Crystal  Space group  System  Method  Remark  Result
Si-C bond breaking in the Si(CH2SiH3)(OH)2-CH2SiH3 model cluster for SiC or SiCO (etch species: OH⁻, solvent: water)  -  associative pathway, 3 additional explicit waters, etchant concentration 1 mol/L  LC-ωPBE-D3(BJ)/SMD//B3LYP-D4  this method missed its lab check; the change with temperature is unreliable  log10 of the Eyring rate per bond in s⁻¹ (80 °C, 1 mol/L of etchant) -6.7
organosilicate glass (SiCOH) with one methyl group to three Si (modelled as Si30C10O55H30)  -  reaction Si-CH3 + NH3 → Si-NH2 + CH4 of one molecule with one Si-CH3 bond, at one 1.83 Å bond picked as typical, with the attacked Si bonded to 3 O and 1 C, and the leaving C to 3 H and 1 Si at angles of 109°, 111° and 112° to the bond, in the product  r2SCAN+rVV10  the glass is a bond-switching model  distance from the attacked Si to the molecule's N 1.69 Å
reaction Ru(dmbd)(CO)* → Ru(dmbd)* + CO* on Ru(0001)  -  dmbd: 2,3-dimethylbutadiene  RPBE//rev-vdW-DF2  this method puts whole depositions too far uphill  reaction energy (each species adsorbed separately) -0.71 eV
diamond cubic Si  Fd-3m  Sb on Si's site, charge +1, atom: Si with 3 Si at 2.35 Å and 1 Sb at 2.56 Å, 2.6 Å from the defect  r2SCAN ΔSCF  such values missed their lab check; one k-point can split like atoms by about 0.3 eV; the frozen core may make Si's shifts 10 to 20% too large  core-level Si 2p binding-energy shift (relative to the perfect crystal) 0.59 eV; initial-state part of the Si 2p shift (relative to the perfect crystal) 0.64 eV; final-state (screening) part of the Si 2p shift (relative to the perfect crystal) -0.05 eV